{"compound": "HgSnBi2", "system": "(11-20) film, about 9 Å thick ({110} on the underlying cubic axes), with Mg for the outermost Hg", "method": "r2SCAN", "remark": "doubtful", "density of states within about 0.2 eV of the Fermi level [states/eV per atom]": 0.507}
{"compound": "tetragonal Nb5Pt4Cu", "space_group": "P4/mmm", "system": "neutral V_Pt (site 1 of 2), 40-atom supercell, elemental reference states", "method": "PET-OMAD-S (machine-learned potential)", "formation energy [eV]": 3.29}
{"compound": "LiScSi2O6 clinopyroxene", "space_group": "C2/c", "system": "N_O (4-fold site), 1 of 24 replaced", "method": "LMBJ", "net spin moment of the cell [μB]": 1, "largest spin moment on one atom [μB]": 0.597}
{"compound": "orthorhombic WRhPt (110)", "space_group": "Imm2", "system": "slab thickness = 8.9 Å", "method": "r2SCAN+SOC", "remark": "doubtful: it includes the strain energy of another functional's geometry", "surface energy [J/m2]": 2.46}